Calculated properties

r2SCAN+rVV10 on rescaled rev-vdW-DF2 geometries predicts that S in place of one Si atom 0.4 Å below the Si-terminated TaSi2(10-12) surface (remark: the same calculation in rev-vdW-DF2 missed its lab check on pure metals) has a substitution energy (S taken from gaseous H2S minus H2, Si returned to solid Si) of -1.23 eV and a segregation energy (from the like site 4.2 Å deep, negative if this site is favored) of -2.00 eV.

RPBE predicts that Zn substitution for Ti at the (011) TB of C54 TiSi₂ (boundary solute density of one atom per 1.13 nm², a, b and c assigned from shortest to longest axis) (remark: not checked against measurements; the fracture surfaces are metastable) has a Rice-Wang change in the work of separation per solute atom (negative if embrittling) (solute at its most stable site on either fracture surface) of -1.94 eV.

HSE06 on r2SCAN geometries gives a Zn atom (bonded to 4 O; 2.76 Å from the defect) at interstitial H (charge -1; as H on metal; nearest metals Zn at 1.6 Å, Zn at 1.7 Å, Zn at 2.4 Å, Zn at 2.8 Å and Ga at 3.5 Å) in amorphous Ga-Zn mixed oxide with a molar Ga-to-Zn ratio of 2:1 (remark: such values missed their lab check; a learned potential made the glass; usually not the lowest form at this charge; includes a lasting rearrangement of the glass) a quadrupole coupling C_Q of ⁶⁷Zn of -32.0 MHz.

PBE0-D4//rev-vdW-DF2 gives the sublimation 1/2 Ga2(C5H8N3)2(Me)4(s) → GaC7H14N3(g) (C5H8N3 has SMILES C1CN2CC[N-]C2=N1) (ordered P1̄ representation of a disordered molecular crystal, 2-formula-unit primitive cell, hypothetically packed as in the analogous Al compound) (remark: the same calculation in rev-vdW-DF2 missed its lab check on differences between like compounds) a static sublimation energy (no vibrations) of 199.6 kJ/mol and a sublimation enthalpy at 298 K (estimated as the static energy minus 2RT) of 194.7 kJ/mol.

ωB97M-V/SMD//B3LYP-D4 with 12 explicit outer waters predicts that the loss of H⁺ from the neutral complex [CdF₂(H₂O)₄] to give [CdF₂(OH)(H₂O)₃]⁻ in water (remark: this method missed its lab check; the method's mean absolute error on like measurements is 1.6 log units) has a pKa at 25 °C of 7.6 and a standard Gibbs energy of reaction at 25 °C of 43.4 kJ/mol.

B2GP-PLYP-D3(BJ)//ωB97X-D3(BJ) predicts that the gas-phase ion-pair formation e⁻ + Zr(SiH3)(OMe)3 → Zr(SiH3)(OMe)2⁺ + OCH3⁻ + e⁻ (remark: not checked against measurements) has a thermochemical threshold energy at 0 K of 9.77 eV.

r2SCAN gives interstitial-type O defect near the boundary of a SiO₂ layer on Si₃N₄ (host a-Si₃N₄, depth from interface 1: 0.5 Å, bonded neighbors: 2 Si at q = +1, 2 Si at q = -2) (remark: one site in one model; shallow levels aren't counted; the defect moves or rebonds away from this site; its depth differs with its charge) a stable charge with the Fermi level at the VBM of amorphous Si3N4 of 0.00 e and a stable charge with the Fermi level at the CBM of amorphous Si3N4 of -2 e.

HSE06 gives a P-for-Si substitution adjacent to a P-for-Si substitution in β-Si₃N₄ (charge +1, spin 1/2, about C1 symmetry, nucleus: Si with 4 N at 1.72 to 1.75 Å, 5.99 Å from the atom with the most spin) (remark: this charge is never the stable one; the isotropic part lacks core polarization) an isotropic ²⁹Si hyperfine coupling a of -22.9 MHz and an axial ²⁹Si hyperfine coupling b (A∥ = a + 2b) of -1.42 MHz.

harmonic transition-state theory on r2SCAN+rVV10//rev-vdW-DF2 gives the reaction TaCp(CO)4* → Ta(cyclo[CCHCHCHCH])(CO)4* + H* on Al-terminated Al3Ta(110) (remark: the same calculation in rev-vdW-DF2 missed its lab check on barriers) a log10 of the forward rate constant in s⁻¹ (200 °C) of -1.8, a log10 of the forward rate constant in s⁻¹ (300 °C) of 1.0, a log10 of the forward rate constant in s⁻¹ (400 °C) of 2.9, a log10 of the backward rate constant in s⁻¹ (300 °C, per site at unit coverages) of -2.0 and a log10 of the reaction probability per collision from the gas (300 °C) of -9.6.

r2SCAN ΔSCF on r2SCAN+rVV10 geometries predicts that a Sn atom (in C2H6NSn; bonded to N, and to 3 O of the surface) of the adsorbed product of the step O-H* + (O)2Sn(NMe2)2* → (O)3Sn(NMe2)* + HNMe2 (earlier: Sn(NMe2)4 binds at O-H and loses NMe2 as HNMe2, then the grafted group loses NMe2 as HNMe2 to another O-H) on amorphous SiO2 with 4.1 OH per nm² (coverage 0.69 per nm²) (remark: its lab check passed, but had no case like this; one small patch, and a learned potential made the glass; the surface is metastable, as it has a lower form; its calibration, in a metal, may not carry over; the product may have lower forms) has a core-level Sn 3d5/2 binding energy (from the vacuum level of the adsorbate-free surface, calibrated to one measured line) of 493.40 eV.

rev-vdW-DF2 predicts that H loss from C₂H₄* to give CH₂CH* and H* on the Si-terminated (101̄1) facet of hexagonal-phase MoSi₂ has a C-H distance in the transition state (breaking bond) of 1.61 Å, a magnitude of the transition state's imaginary frequency (rigid slab) of 1035 cm-1, a net Bader charge on the adsorbate in the transition state of -1.50 e and a zero-point correction to the forward barrier of -0.16 eV.

r2SCAN + T-matrix and Boltzmann transport gives an As-for-Zn substitution in wurtzite ZnO in #186 (direction-averaged, q = +3, n_def = 1e20 cm⁻³, carrier-phonon scattering not included) (remark: this method missed its lab check on dopants that give free carriers; the defect's scattering is probably a little low) a lattice thermal conductivity at 300 K (free paths limited by boundaries to 20 nm) of 7.53 W/(m K), a lattice thermal conductivity at 300 K (free paths limited by boundaries to 100 nm) of 12.3 W/(m K) and a lattice thermal conductivity at 300 K (free paths limited by boundaries to 1000 nm) of 18.7 W/(m K).

HSE06 ΔSCF gives a Zr atom (bonded to 6 O at 2.01 to 2.45 Å; 2.2 Å from the defect's centre; 2.8 Å into the amorphous ZrO2 from the interface) at an O vacancy (charge 0; 1.7 Å into the amorphous ZrO2 from the interface) in a stack of amorphous ZrO2 on amorphous Al2O3 (remark: atoms' shifts narrowly missed their lab check; one small model of the interface) a core-level Zr 3d binding-energy shift (relative to the same atom without the defect) of -0.66 eV.

rev-vdW-DF2//r2SCAN+rVV10 predicts that the removal of one surface atom as H2O(g) on rearranged, otherwise clean β-Ga₂O₃(010) slab with HCl adsorbed at an areal density of 10.2 nm⁻² (1.37 nm² slab cell) (remark: not checked against measurements; a rebuilt layer, which a real surface needn't reach; an upper bound) has a removal energy (at the easiest site found, with any ligands taken from the surface) of 0.56 eV.

DD-PBE0 predicts that the F_O defect in a-In-Ga-Zn-O with a cation ratio of In:Ga:Zn = 2:1:2 (O site with Ga–O = 1.90 Å and Zn–O = 2.05, 2.05, 2.05 Å before defect formation) (remark: a learned potential made the glass; not checked against measurements; one site in one model; includes a lasting rearrangement of the glass) has a transition level below conduction band (+1/-1) of -0.81 eV.

r2SCAN gives an O vacancy with added 2 H near the interface of orthorhombic Hf0.5Zr0.5O2(100) on amorphous SiO2 (in o-Hf₀.₅Zr₀.₅O₂, 0.7 Å away from interface 1) (remark: one site in one model; the same calculation in HSE06 missed its lab check) a transition level above valence band of orthorhombic Hf0.5Zr0.5O2 (+2/0) of 3.48 eV.

rev-vdW-DF2 gives Hf(NH₂)Br on the mixed hafnium/nitrogen-terminated HfN (100) surface (remark: the program warned about an electronic state) a net Bader charge on the adsorbate of -0.28 e, a work function change on adsorption (one adsorbate per 1.03 nm²) of 0.16 eV and a highest harmonic wavenumber of the adsorbate of 3397 cm-1.

optB88-vdW//r2SCAN+rVV10 gives the reaction HfCl4 → HfCl3* + Cl* on hydroxylated (1̄11) surface of monoclinic ZrO₂, with 4.5 bridging OH groups per nm² (in-plane cell area 1.33 nm²) (remark: not checked against measurements; the product is barely a minimum) a reaction energy (from the separated reactants to the adsorbed products) of -1.86 eV.

r2SCAN+rVV10 gives the reaction O-H* + Ru(dmpd)2 → O-Ru(dmpd)* + Hdmpd (Ru(dmpd)2 = bis(2,4-dimethylpentadienyl)ruthenium) on Cu₂O(100) with 5.6 bridging OH/nm² (model of native copper oxide) (in-plane cell area 1.43 nm²) (remark: not checked against measurements) a reaction energy (from the separated reactants to the adsorbed products) of -0.56 eV, a reaction energy (from the separated reactants to the separated products) of 0.52 eV and a desorption energy of the gaseous product of 1.07 eV.

r2SCAN + Landauer transport gives the θ-CuAl₂ (112)[11̄0] symmetric tilt grain boundary with Co replacing Cu (solute concentration per unit boundary area: 1.21 nm⁻²) (remark: this method missed its lab check on pure metals' clean boundaries; may include another fault beside the boundary; a lower structure may exist; may not be converged) a specific resistance added to the clean boundary's of 0.067 fΩ m², a specific resistance of 0.655 fΩ m², a mean electron reflection probability of 39.5 % and a Landauer conductance per area of 0.6021 ×10¹⁵ S/m².

rev-vdW-DF2 predicts that *SiHF → *SiH + *F over Mo(321) (remark: not checked against measurements) has a reaction energy (each species adsorbed separately) of -0.52 eV.

PBEsol gives the Σ33(225)[11̄0] symmetric tilt GB in fcc Ag (remark: not checked against measurements; a lower structure may exist; the work of separation may be too high; may not be converged; may depend on the cell's size) a work of separation of 1.94 J/m².

r2SCAN+rVV10//rev-vdW-DF2 predicts that Hacac adsorbed on Sc/Si-terminated ScSi(010) (axes c < a < b) (Hacac: acetylacetone (enol)) (remark: the same calculation in rev-vdW-DF2 missed its lab check on binding energies; the program warned about an electronic state) has a harmonic free energy of adsorption at 10 Pa (200 °C) of -1.49 eV, a harmonic free energy of adsorption at 10 Pa (300 °C) of -1.19 eV and a harmonic free energy of adsorption at 10 Pa (400 °C) of -0.89 eV.

ωB97X-D3(BJ) predicts that gaseous Cu(OiPr)⁺ (doublet, cation of: isopropoxocopper) has a Hirshfeld charge on the Cu atom of 0.72 e, a Hirshfeld charge on the isopropoxo ligand of 0.28 e, a Hirshfeld spin population on the Cu atom of 0.07 and a Hirshfeld spin population on the isopropoxo ligand of 0.93.